Simulation summary

1. TiTaFeIr (F-43m): DFT (LDA) magnetic moment 0.4 μB per atom
2. Ce₂S₂Te (P-3m1), on the lattice of Lu2S2Te: WC magnetic moment 0.4 μB per atom
3. Ba₂FeTaO₆ (P4/mmm), +1.6% biaxial strain in the (001) plane: hybrid DFT (HSE06) (remark: not the ground state) magnetic moment 0.5 μB per atom
4. Fe₅Ga₂Al (I4/mmm), spins ferromagnetic: DFT (PBEsol) magnetic moment 0.9 μB per atom
5. SnVMoS₆ (P3m1), at 1 GPa: TASK magnetic moment 0.1 μB per atom
6. Fe₃Sn₄ (C2/m), at 3 GPa: DFT (r2SCAN) magnetic moment 0.0 μB per atom
7. ordered PuSe₀.₂₅S₀.₇₅ (Pm-3m), +0.8% biaxial strain in the (001) plane: DFT (LDA) magnetic moment 2.7 μB per atom
8. RuAu7 (Fm-3m), on the lattice of RuIr7: LDA (VWN) magnetic moment 0.0 μB per atom